Simulation summary

## a-InGaZnO<sub>4</sub> at a low density of 5.24 g/cm³, O atom (bonded to 2 In and 1 Ga; 3.74 Å from the defect) at interstitial H (charge -1; as a hydroxyl; nearest metals Ga at 2.5 Å, In at 2.6 Å, Zn at 2.8 Å, In at 3.0 Å and In at 3.1 Å)
LAK on r2SCAN geometries results
remark: such values missed their lab check; a learned potential made the glass; metals trap two of the electrons, and in HSE06 such forms are almost never as stable as charge +1
quadrupole coupling C_Q of ¹⁷O: 3.87 MHz

## a Si dangling bond (backed by two O and one Si) near the interface of SiO2 on Si(001) (model 2), 0.9 Å into the amorphous SiO2 from interface 1, total charge 0, reaction: Si-H → H in one of that atom's back bonds
r2SCAN + transition-state theory with a kT/h prefactor results
remark: one path at one site in one model; the bonds that change differ from those named; the same calculation in HSE06 missed its lab check
log10 of the zero-point-corrected forward rate per second (at 125 °C): -17.2
log10 of the zero-point-corrected forward rate per second (at 400 °C): -4.6
log10 of the zero-point-corrected reverse rate per second (at 125 °C): -1.2
log10 of the zero-point-corrected reverse rate per second (at 400 °C): 4.8

## interstitial Ag in amorphous W<sub>4</sub>N, initial guess: largest voids, structure relaxed, mean across sites
PBEsol on r2SCAN geometries results
remark: the same calculation in r2SCAN missed its lab check; a learned potential made the glass; the glass settled further at some sites; single hops understate the barrier to diffusion
barrier of the easiest single hop: 2.43 eV
solution energy at the easiest hop's saddle (against bulk Ag): 4.02 eV

## bare Ru(0001) slab, reaction [C2H3O2]* + AlMe2(OiPr) → Me* + [C2H3O2]AlMe(OiPr)* (AlMe2(OiPr) = isopropoxodimethylaluminium) at a full inhibitor layer of acetic acid (bound by AcOH → C2H3O2* + ½ H2; 7.6 per nm²), lateral cell area 1.57 nm², under 10 Pa of gas
transition-state theory on optB88-vdW//r2SCAN+rVV10 results
remark: not checked against measurements; with estimated vibrations
Arrhenius activation energy of the reaction from the adsorbed state (250 °C): 1.89 eV
log10 of the rate constant of the reaction from the adsorbed state in s⁻¹ (250 °C): -5.1
log10 of the reverse rate constant in s⁻¹ (250 °C): -1.7
log10 of the forward rate per site in s⁻¹, ignoring the reverse reaction (250 °C): -10.4

## monoclinic ordered Hf<sub>0.5</sub>Zr<sub>0.5</sub>O<sub>2</sub> (space group Pc, no. 7), W<sub>Hf</sub>, net spin moment: 1 μB for charge -3, 0 μB for charge -4
DFT-r2SCAN results
remark: a lower electronic state was found; one charge would lose its carrier to a band; the host also self-traps holes; such values missed their lab check
emission width at 0 K (hole capture at charge -4): 0.40 eV

## orthorhombic intermetallic CaAg (space group Cmcm, no. 63), Fuchs–Sondheimer p = 0, no grain-boundary scattering, averaged over orientations
r2SCAN + a Boltzmann size-effect model results
remark: not checked against measurements; its bulk resistivity comes from a calculation that missed its lab check
thin-film resistivity at 295 K (5 nm thick): 26.8 μΩ cm
thin-film resistivity at 295 K (10 nm thick): 19.7 μΩ cm
thin-film resistivity at 295 K (20 nm thick): 15.8 μΩ cm
thin-film resistivity at 295 K (50 nm thick): 13.3 μΩ cm

## tetragonal intermetallic Os<sub>2</sub>Al<sub>3</sub> (space group I4/mmm, no. 139), Al<sub>Os</sub>
PBEsol + defect scattering theory results
remark: not checked against measurements; spin-orbit coupling would change it
residual resistivity in the dilute limit (averaged over directions): 51.5 μΩ cm per at.%

## gaseous Zr(OiPr)⁺, triplet, cation of: isopropoxozirconium
ωB97X-D3(BJ) results
Hirshfeld charge on the Zr atom: 0.96 e
Hirshfeld charge on the isopropoxo ligand: 0.03 e
Hirshfeld spin population on the Zr atom: 1.98
Hirshfeld spin population on the isopropoxo ligand: 0.02

## 4H-SiC (space group P63mc), Ti on Si's site, 4H polytype, charge -1, spin 1/2, on the quasi-cubic site of Si, about C1 symmetry, nucleus: Si with 4 C at 1.83 to 1.90 Å, 3.08 Å from the atom with the most spin, mean of 2 alike
DD-PBE0 on HSE06 geometries results
remark: not fully relaxed; sensitive to the k-mesh
net spin on the atom (in its Voronoi cell): 0.009 electrons

## cubic iridium (space group Fm-3m, no. 225), freestanding 1.77-nm-thick (110)-oriented thin film, thickness 13 ML, temperature 300 K, current direction [1-10]
PBEsol on rescaled r2SCAN geometries results
remark: not checked against measurements
ballistic conductance per width (Fermi level shifted by -0.2 eV): 34.1 G₀/nm
ballistic conductance per width (Fermi level shifted by -0.1 eV): 33.6 G₀/nm
ballistic conductance per width (Fermi level shifted by +0.1 eV): 34.9 G₀/nm
ballistic conductance per width (Fermi level shifted by +0.2 eV): 36.3 G₀/nm

## gaseous WCl3Br2, name: dibromotrichlorotungsten
B2GP-PLYP-D3(BJ)//ωB97X-D3(BJ) results
remark: not checked against measurements
vertical ionization energy: 8.24 eV
adiabatic ionization energy: 8.19 eV
vertical electron affinity: 2.98 eV
adiabatic electron affinity: 3.33 eV
anion vertical detachment energy: 3.47 eV

## a shorted capacitor of wurtzite Ga0.67Sc0.33N (0001) between N-ended MoN(0001) electrodes, 8 cation planes thick, ordered alloy with zigzag chains of the rarer cation, NiAs-type MoN strained to fit the film, abrupt single-domain model, at the interface that the polarization points toward
r2SCAN+rVV10 results
remark: not checked against measurements; an electrode reconstructed
distance from the film's outermost cations to the electrode's first plane: 1.98 Å
buckling of the electrode's first plane: 0.06 Å
Bader charge of the nearer half of the electrode: -5.08 e/nm²
mean Bader charge of the film's outermost N: -1.63 e
greatest height of the film's N beyond its outermost cations: -0.62 Å

## decomposition of chemisorbed or physisorbed CH<sub>3</sub>CH(CH<sub>3</sub>)NC(CH<sub>3</sub>)N to surface-bound CH<sub>3</sub>CH(CH<sub>2</sub>)NC(CH<sub>3</sub>)N and H on Al/Co-terminated CoAl(110)
RPBE//rev-vdW-DF2 results
activation barrier from the adsorbed reactant: 0.87 eV

## gallium(III) nitride, Sb<sub>Ga</sub>, net spin moment: 1 μB for charge +1, 0 μB for charge 0
DFT-HSE06 results
remark: one vibration describes it poorly; from an extrapolated curve; such barriers missed their lab check, and real ones can be far lower
classical capture barrier from the configuration-coordinate curves (hole capture at charge 0): 0.72 eV

## aluminum-doped SiGe (F-43m) with a dopant concentration of 2.2×10²⁰ atoms/cm³ (0.926% of the germanium replaced), ordered-alloy model without spin-orbit coupling, periodic arrangement of neutral dopant atoms, undoped bulk r2SCAN cell dimensions
LAK on r2SCAN geometries results
remark: not checked against measurements
energy of the conduction valley at L relative to the band edge (undoped host): 0.450 eV
change on doping in the energy of the conduction valley at L relative to the band edge: 0.005 eV

## β-Si3N4(0001) with 6.0 NH2 and 6.0 NH per nm², band of the antisymmetric C-H stretch of CH3 bonded to Si (4 modes per cell) at the reacting site after the step N-H* + SiMe2(NMe2)2 → N-SiMe2(NMe2)* + HNMe2, 1.5 nm² cell
r2SCAN+rVV10 results
remark: the product may have lower forms
mean length of the stretching bonds: 1.095 Å
Cartesian force constant between the bond's two atoms (along the bond): 29.8 eV/Å²

## amorphous TiO<sub>2</sub> surface bearing 4.1 OH groups per nm², reaction O-[C3H9Si]* + Ru(EtCp)2 → O-Ru(EtCp)* + [C3H9Si]EtCp (Ru(EtCp)2 = bis(ethylcyclopentadienyl)ruthenium) at a full inhibitor layer of (dimethylamino)trimethylsilane (bound by SiMe3(NMe2) + H* → SiC3H9* + C2H7N; 3.4 per nm²), lateral cell area 1.46 nm², under 10 Pa of gas
transition-state theory on rev-vdW-DF2//r2SCAN+rVV10 results
remark: not checked against measurements; a higher saddle may lie on the way; one patch of a glass that a learned potential made; with estimated vibrations
log10 of the net rate per site in s⁻¹, ignoring competing reactions (150 °C): -43.5
log10 of the net rate per site in s⁻¹, ignoring competing reactions (250 °C): -35.5
log10 of the net rate per site in s⁻¹, ignoring competing reactions (350 °C): -30.0

## rock-salt lutetium monotelluride, DFT-r2SCAN optimised crystal structure
LAK results
remark: without dispersion, so weakly bound layers or chains may lie too far apart; the lattice has imaginary phonons at 295 K in one or more functionals
mean Fermi velocity: 8.91 ×10⁵ m/s

## amorphous In-Ga-Zn oxide (In:Ga:Zn = 2:1:1), O vacancy holding one H (charge 0; with one electron trapped on metals)
HSE06 on r2SCAN geometries results
remark: not checked against measurements; a learned potential made the glass; such forms are almost never the stable ones; some sites may ionize in a larger cell; some sites ionize in HSE06
standard deviation of the whole ESR pattern from In, Ga and H hyperfine splittings (mean over 4 sites): 136.7 mT
standard deviation of the whole ESR pattern from In, Ga and H hyperfine splittings (lowest of 4 sites): 45.0 mT
standard deviation of the whole ESR pattern from In, Ga and H hyperfine splittings (highest of 4 sites): 271.2 mT
scatter (1σ) of the standard deviation of the whole ESR pattern from In, Ga and H hyperfine splittings (over 4 sites): 95.6 mT

## single calcium atom adsorbed on the Al-terminated (101) facet of I4/mmm-structured Al<sub>4</sub>Ca, non-reconstructed surface, lowest-γ termination
DFT-r2SCAN results
remark: not checked against measurements; a lower path may exist; this ideal face wouldn't be stable in equilibrium
Vineyard attempt frequency (along [010]): 7.0 THz
magnitude of the saddle's imaginary frequency (along [010]): 2.2 THz

## Ru(acac) adsorbed on Al-terminated RuAl(100), acac: acetylacetonate
RPBE//rev-vdW-DF2 results
remark: the same calculation in rev-vdW-DF2 missed its lab check
formation energy (against Ru(s), CH4(g), H2O(g) and H2(g)): 5.66 eV

## cubic wolfram (space group Im-3m, no. 229), randomly distributed B interstitials, concentration of 6.0 per 100 host sites, no thermal vibrations, isotropic average
LDA + Kubo-Greenwood on PBEsol geometries results
remark: not checked against measurements; spin-orbit coupling, which is left out, would probably raise it
residual resistivity: 35.3 μΩ cm
residual resistivity per defect concentration: 5.9 μΩ cm per % of sites

## reaction 2 Ni(PF3)4(g) + 1/2 Si2Cl6(g) + 3/2 H2(g) → Ni2Si(s) + 8 PF3(g) + 3 HCl(g)
r2SCAN+rVV10//rev-vdW-DF2 results
remark: this method missed its lab check, putting depositions too far uphill
electronic reaction energy: 5.96 eV
reaction free energy with each gas at 1 bar (200 °C): 0.20 eV
reaction free energy with each gas at 1 bar (300 °C): -0.88 eV
reaction free energy with each gas at 1 bar (400 °C): -1.95 eV

## Ag single atom + 2 V_S (adjacent, both top layer) in free-standing 1H-MoS<sub>2</sub> monolayer
r2SCAN+rVV10 results
remark: this method missed its lab check
binding energy (at its deepest site, against the free atom, positive if bound): 2.69 eV
energy relative to the free atom (at the transition state for passing through): 2.61 eV
energy relative to bulk Ag (at its deepest site): 0.48 eV
energy relative to bulk Ag (at the transition state for passing through): 5.77 eV
energy relative to an adatom on the pristine sheet (at its deepest site): -1.82 eV
energy relative to an adatom on the pristine sheet (at the transition state for passing through): 3.47 eV